DFT results

Mg at the Σ7 (321)[1̄11] symmetric tilt grain boundary in bcc Mo, areal solute density 1/0.93 nm⁻²
functional: GGA-PBEsol
remark: the same calculation in r2SCAN missed its lab check
segregation energy from a substitutional site in bulk Mo (negative if bound) (most stable site): -0.48 eV

monoclinic indium gallium zinc oxide in P2/m, no. 10, Ag incorporated on the Ga sublattice, Ga and Zn ordered in rows, charge +1, spin 1/2, about Cs symmetry, nucleus: Zn with 4 O at 1.95 to 1.99 Å, 1.99 Å from the atom with the most spin, mean of 2 alike
functional: PBEsol on HSE06 geometries
quadrupole coupling eQVzz/h of ⁶⁷Zn: 7.60 MHz
net spin on the atom (in its Voronoi cell): 0.023 electrons

β-Ga2O3 (C2/m) with F on 1.11% of the O sites (6.3×10²⁰ cm⁻³), periodic array of neutral dopants, site beside 3 Ga (1 of them tetrahedral), at the undoped r2SCAN lattice, site symmetry m
functional: r²SCAN
remark: not checked against measurements; another form is close in energy, and other methods may prefer it
change from spin-orbit coupling in the Fermi level's depth in the band (undoped host with as many electrons in rigid bands): 0.000 eV

α-cristobalite SiO₂(101) surface with 4.9 single silanols/nm², etch step (*O)3Hf(OH) + HCl(g) → (*O)3HfCl + H2O(g) (HCl replacing OH; Hf in place of the reacting Si atom), 1.63 nm² slab model
functional: r2SCAN+rVV10
remark: the saddle covers only a later part of the step
Hf-Cl distance at the transition state (a bond that the reaction forms): 2.38 Å
O-H distance at the transition state (a bond that the reaction forms): 0.97 Å
Cl-H distance at the transition state (a bond that the reaction breaks): 3.44 Å
Hf-O distance at the transition state (a bond that the reaction breaks): 3.48 Å